Within HISS, O vacancy close to the Si(001)/Si2N2O interface (d = 1.9 Å from interface 1 into a-Si2N2O, local coordination 2 × Si) (remark: one site in one model; one charge is only metastable; the same calculation in HSE06 missed its lab check) is found to have a (+2/0) charge transition level above the Si VBM of -0.62 eV and a (+1/0) charge transition level above the Si VBM of -1.91 eV. Within TASK, an O vacancy near the interface of Hf0.5Zr0.5O2/SiO2 on Si(001) (1.3 Å into the amorphous SiO2 from interface 4, the lower (001) face of Si against SiO2, at a site bonded to 2 Si) (remark: one site in one model; one charge is only metastable; the same calculation in HSE06 missed its lab check) is found to have a (+2/+1) charge transition level above the Si VBM of -0.12 eV, a (+2/0) charge transition level above the Si VBM of -0.71 eV and a (+1/0) charge transition level above the Si VBM of -1.29 eV.